First-principles data

| Crystal | Space group | Case | Method | Remark | Result |
|---|---|---|---|---|---|
| Be1 Li2 Sn1 Te4 | #82 | - | r²SCAN | - | electron band mass 0.49 m0 |
| Cu1 Pt2 W1 | #123 | +1.5% equibiaxial strain in (100), other strain components zero | r2SCAN+SOC | - | density of states within about 0.2 eV of the Fermi energy 0.439 states/eV per atom; average electron speed at the Fermi level 5.442 10⁵ m/s; elastic strain energy 10.97 meV atom⁻¹; average in-plane stress (tensile positive) 7.777 GPa |
| Ag2HgGeS4 | I-42m | - | HSE | - | calculated Eg^dir 1.270 eV; directional harmonic mean hole mass ⟨1/mh*⟩⁻¹ 0.370 m0 |
| Cs1 Li2 Rb1 S2 | #99 | - | GGA-PBEsol | without LO-TO splitting | highest Γ-point phonon frequency 390 cm⁻¹ |
| B2 Ba3 O12 Ti3 | #189 | biaxially strained by +0.8% in the (0001) plane | GGA-PBEsol | - | lowest q = 0 optical phonon frequency ν_opt (minus sign if imaginary) -73.82 cm⁻¹; average high-frequency dielectric constant 5.034; long-wavelength index of refraction (isotropic average) 2.244; optical birefringence (extraordinary minus ordinary) 0.183 |
| Ge1 H6 K2 | #164 | with the lattice vectors of K₂SiH₆ | GGA-PBEsol | - | lowest q = 0 optical phonon frequency ν_opt (minus sign if imaginary) 120.2 cm⁻¹ |
| Hf3 O1 Ta1 | #221 | uniaxial [110] strain of +4.5%, laterally clamped | HSE | without LO-TO splitting | highest Γ-point phonon frequency 463 cm⁻¹ |
| S5 Se3 Sn3 Ti1 | #160 | with the lattice vectors of ZrSn₃S₅Se₃ | TASK | - | calculated Eg^dir 0.746 eV |
| Ge4 S3 Se2 Sr1 | #71 | - | vdW-DF2 | doubtful | electron band mass 0.25 m0 |
| Ag4 In1 Sn1 | #38 | - | r²SCAN | - | V/N 19.3 Å³/atom |
| AlAsO4 | I41/amd | - | HSE | doubtful | directional harmonic mean hole mass ⟨1/mh*⟩⁻¹ 1.542 m0 |
| Y6O | P-31m | on the lattice of Sc6O | MVS | - | density of states within about 0.2 eV of the Fermi energy 1.098 states/eV per atom |